DFT results

With HSE06, we obtain for tolovkite (IrSbS) [P213] a ΔH_f of -0.7 eV/atom.
Calculations on Ni_Al (q = 0) in a sheet of AlNi5Se2 (supercell of 32 atoms) with r2SCAN yield an electronic density of states near the Fermi level (within about 0.4 eV) of 0.638 states/eV per atom, a DOS spin polarization near E_F of -21.17 % and a max. atomic spin moment m_s of 1.123 μ_B.
Calculations on the Ag5LaZn7 (100) surface [C2, monoclinic] (4.6 Å slab) with HSE06 yield a calculated band gap of 0.0 eV.
With PBEsol, we obtain for the C4Nb2TaW (11-20) surface [R3m, rhombohedral] (7.8 Å slab) a vacuum work function of 4.2 eV.
With PBEsol, we obtain for AgCuF8Ti [P3m1, trigonal] (remark: doubtful) a ΔH_f of -2.1 eV/atom.
Calculations on CoCr12Ru3 [Fm-3, cubic] with SevenNet-0 (machine-learned potential) yield a modulus of rigidity (Hill average) of 52.94 GPa, a Hill-averaged Young's modulus of 148.8 GPa, a highest zone-center phonon frequency of the computed cell of 258.9 1/cm, an energy relative to the composition-weighted average of Cr3Ru and Cr3Co in their Pm-3n forms of -0.996 meV/atom, a Poisson's ratio (Voigt–Reuss–Hill average) of 0.406 and an isotropic aggregate V_P of 6.317 km s⁻¹.
With PBEsol, we obtain for the zinc aluminum selenide (101) surface [I-42m, tetragonal] (4.9 Å slab) an E_vac − E_CBM of 4.8 eV.
With HISS, we obtain for Te_S in LaPSY [R3m, rhombohedral] (substituted fraction x = 1/7) an electronic density of states near the Fermi level (within about 0.4 eV) of 0.295 states/eV per atom.
With PBEsol, we obtain for As2Ga5N2Sb [Cm, monoclinic] an electronic density of states near the Fermi level (within about 0.4 eV) of 0.133 states/eV per atom.
With r2SCAN+D3(BJ), we obtain for a sheet of ZnPS3 [R-3] (1 layer) an ionization potential (IP) of 6.3 eV.
Calculations on Va_La (q = 0) in FeLa2LiO6 [R-3, rhombohedral] (supercell of 40 atoms) with PBEsol+DMFT (remark: not the ground state) yield a maximum long-time d-shell magnetic moment in the paramagnetic phase of 2.743 μ_B and a maximum instantaneous local moment of a d shell of 3.037 μ_B.
Calculations on Va_O (q = 0) (3-fold site) in BaCu2O3 [Cmmm, orthorhombic] (supercell of 36 atoms) with HISS yield an electronic density of states near the Fermi level (within about 0.4 eV) of 0.159 states/eV per atom.
With HSE06, we obtain for Te_Br in a sheet of lutetium oxybromide (25% Te doping) a calculated E_LUMO − E_HOMO of 0.000 eV.
Calculations on CdN2Si [Pna2_1, orthorhombic] with SevenNet-0 (machine-learned potential) yield a ΔH_f of -0.6 eV/atom.
With optB88-vdW, we obtain for BaCa3Zn2N2Sb2 [Pm] (remark: doubtful: it includes the strain energy of another functional's geometry) a ΔH_f of -0.9 eV/atom.
With SOGGA, we obtain for the Ge4Ir2Pt (001) surface [C2/m, monoclinic] (16.9 Å slab) (remark: doubtful: it includes the strain energy of another functional's geometry) a γ_surf of 1.5 J/m2.
As measured, SnS2 (P-3m1) has a band gap of 2.21 eV (single crystal, grown by chemical vapor transport). With r2SCAN, we obtain for 2H-SnS2 [P-3m1] a calculated max. energy gap near E_F of 1.754 eV and a calculated E_LUMO − E_HOMO of 1.754 eV.
Calculations on the (010) surface of PbSnSTe [Cm] (4.3 Å film) with r2SCAN+rVV10 yield an ionization potential (IP) of 4.9 eV.
With HSE03, we obtain for Co3Ni [R-3m, rhombohedral] a calculated band gap of 0.0 eV.
With r2SCAN, we obtain for the CrRu5Si4 (101) surface [P4/mmm, tetragonal] (8.5 Å slab) (remark: not the ground state; doubtful) a mean nearest-neighbour distance of 2.419 angstrom, a film thickness (nucleus to nucleus) of 7.753 angstrom and a shortest nearest-neighbor distance of 2.346 angstrom.
With PBEsol, we obtain for the HfPt2 (001) surface [I4/mmm, tetragonal] (13.0 Å slab) a calculated band gap of 0.0 eV.
With WC, we obtain for the (110) surface of ScZrZn2 [Fm-3m] (11.6 Å film) (remark: doubtful: it includes the strain energy of another functional's geometry) a γ_surf of 1.6 J/m2.
With PBEsol, we obtain for N_O (next to 2 Al) in AlCa2MnO5 [Ima2, orthorhombic] (substituted fraction x = 1/20) (remark: doubtful: it relaxed to a cell whose proportions differ from the given one's by over 8%) an electronic density of states near the Fermi level (within about 0.4 eV) of 0.097 states/eV per atom, a DOS spin polarization near E_F of 62.79 %, a total spin magnetic moment of the cell of 14.95 μ_B and a max. atomic spin moment m_s of 3.142 μ_B.
Calculations on AuAg4In [C2/m] with PBEsol yield a ΔH_f of -0.1 eV/atom.